Computed values

At the PET-MAD-S 1.6 (machine-learned potential) level, a neutral zirconium monovacancy in Zr$_{2}$InC MAX phase in #194 (32-atom cell, from the pure elements) shows a formation energy E$_{f}$ of 4.68 eV.
According to optB88-vdW, the (110) surface plane of body-centered cubic Mo (15.4 Å film) (remark: doubtful: it includes the strain energy of another functional's geometry) has a surface energy γ of 3.05 J m-2. In experiments on Mo (bcc, Im-3m), the mean surface energy is 2.2 J/m².
According to GGA-PBEsol, gallium scandium aluminum oxide (GaScAl$_{2}$O$_{6}$) in #146 (remark: doubtful: it includes the strain energy of another functional's geometry) has a formation energy per atom of -2.87 eV per atom.
At the WC level, CdMg3Se4 in P-43m shows an atomic volume of 27.3 Å3/atom.
At the LAK level, an indium-for-zinc substitution in magnesium zinc oxide (Mg$_{2}$ZnO$_{3}$) in #15 (1 in 6) (remark: doubtful: it includes the strain energy of another functional's geometry) shows a substitution energy of 2.81 eV.
At the GGA-PBE level, KSbSe$_{2}$ in #13 shows a length of lattice vector a of 6.685 Å, a unit-cell parameter b of 6.631 Å and a cell length c of 13.54 Å.
According to PBE+D3(BJ), a two-dimensional structure of tin zinc selenide (SnZnSe$_{2}$) in #160 (1 layer) (remark: doubtful) has an ionization potential (IP) of 5.25 eV.
At the r2SCAN+D3(BJ) level, a tellurium-for-selenium substitution (site 2 of 2) in MoSeS in #164 (1 in 12) shows a length of lattice vector a of 3.241 Å, a cell length c of 25.50 Å, an average distance from the impurity site to the 3 nearest atoms of 2.687 Å and a relative change in mean atomic volume of 1.096 %.
At the GGA-PBEsol level, a germanium-for-arsenic substitution (site 2 of 5) in In$_{5}$GaPAs$_{5}$ in #156 (1 in 15) shows a length of lattice vector a of 4.234 Å, a cell length c of 20.72 Å, an average distance from the impurity site to the 4 nearest atoms of 2.583 Å and a relative change in mean atomic volume of -0.040 %.
According to PBE0@PBE, zinc oxide (ZnO) in #216 has a calculated VBM–CBM gap of 3.09 eV. Experimentally, it has a band gap of 3.27 eV (zinc blende).
According to GGA-PBEsol, NiIr intermetallic in #123 has a DOS within ~0.4 eV of E$_{F}$ of 1.432 states/eV per atom.
According to DFT-LDA, a neutral iodine monovacancy in CsCl-type TlI (32-atom cell, I-rich) has a formation energy E$_{f}$ of 2.47 eV.
According to r²SCAN, GaBAl$_{6}$P$_{8}$ in #1 has a ρ of 2.646 g/cm^3, a nearest-neighbor distance averaged over all atoms of 2.246 Å, a length of lattice vector a of 6.550 Å, a unit-cell parameter b of 7.580 Å, a cell length c of 7.583 Å and a Ga–neighbour distance averaged over the 4 closest atoms of 2.360 Å.
According to PET-MAD-S 1.6+D3(BJ) (machine-learned potential), Ga4AlP3As2 in Imm2 has a formation energy per atom of -0.52 eV per atom.
According to PBE0, AlInGa2As4 in Pm (remark: doubtful: it includes the strain energy of another functional's geometry) has an InGaAs$_{2}$–AlGaAs$_{2}$ mixing energy (R3m endmembers as reference) of 3.835 meV/atom.
At the r2SCAN+rVV10 level, a platinum-for-nickel substitution (site 1 of 2) in Ni$_{3}$Fe intermetallic in #139 (1 in 24) shows a DOS within ~0.4 eV of E$_{F}$ of 0.745 states/eV per atom, a spin polarization P close to the Fermi level of -62.77 %, a total magnetization of the cell of 40.09 μ_B and a largest on-site spin moment of 3.095 μ_B.